Computed values

sample 17 of Si0.5Ge0.5 contacted by amorphous Ti0.50(Si,Ge)0.50 with the Si atom at site 1 of plane 4 (adjacent to 2 Ge and 2 Si) replaced by Ga by r2SCAN (VASP, relaxed, k points: 4) → E_seg (bulk → site) -0.29 eV, ΔΦ_Bn 0.748 eV, volume expansion caused by the dopant -0.166 Å^3
Ru (10-11) GB with interstitial O (site 1, 2× supercell) by r2SCAN → segregation energy per defect -0.848 eV, grain-boundary energy γ_GB 0.0559 J m-2, volume expansion per unit boundary area 0.315 Å, RA 0.577 fΩ m²
a Σ5(310) grain boundary in Mo with C in hole 2 and C for its roomy atom, in a 2-fold cell by PET-MAD (a learned potential) → segregation energy per defect -0.156 eV, volume expansion per unit boundary area 0.629 Å
Si hopping along Si³⁺-O-Si⁴⁺ at a Si(110)/SiO2 interface, model C (across 12: Si-O-Si 136°) at +3.2% strain by PET-MAD (a learned potential) → form. energy w.r.t. the atom in c-Si 4.21 eV, energy change ΔE of the diffusion jump -0.428 eV
O2 on 1 ML Cu/Ru(0001) (clean surface, -4% strain) by PET-MAD (a learned potential) → activation energy for O2 dissociation 0.00 eV, O2 dissociative adsorption energy E_ads -4.90 eV
B substituting for Ge in the amorphous layer at the Ti0.50(Si,Ge)0.50/Si0.5Ge0.5 interface (site 3, coordinated by 4 Ti and 3 Si, wide sample 3) by HSE06 + spin-orbit coupling → E_seg (bulk → site) -1.22 eV, ΔΦ_Bn -0.0623 eV
C in a void of the film (site 3, with 3 Ti and 3 Si as neighbours) at a contact of amorphous Ti0.50Si0.50 on Si, sample 17 by PET-MAD (a learned potential, unrelaxed) → E_seg (bulk → site) -1.42 eV
(10-15) GB in Ru interstitially doped with B at positions 1 and 2 by PET-MAD (a learned potential) → segregation energy per defect -1.99 eV, grain-boundary energy γ_GB -0.229 J m-2, volume expansion per unit boundary area 0.425 Å
elementary P diffusion step along the O–Si⁴⁺–O linkage around site 24 (θ(Si–O–Si) = 140°, 161°) at the model C Si(110)–SiO2 interface by PET-MAD (a learned potential) → form. energy w.r.t. the atom in c-Si 4.30 eV, energy change ΔE of the diffusion jump -2.18 eV
C hopping along CH2(for O)-Ge(for Si⁴⁺)-O at a Si(110)/SiO2 interface, model D (around 18: Si-O-Si 130° and 127°) by PET-MAD (a learned potential) → form. energy w.r.t. the atom in c-Si -0.0255 eV, energy change ΔE of the diffusion jump 4.24 eV
molecular H(H3C)2Si-OSiF3 by OrbMol (a learned potential, on PBE0 structures) → Si–O BDE 6.218 eV, E_rxn with atomic fluorine -0.361 eV
Sn-on-Si defect in atomic layer 4 (site 1, next to 4 Si atoms) of the Si/amorphous Hf0.50Si0.50 junction, sample 4 by r2SCAN → volume expansion caused by the dopant 7.59 Å^3, energy remaining after the dopant is removed 0.00088 eV, magnitude of the irreversible volume change left after dopant removal 0.025 Å^3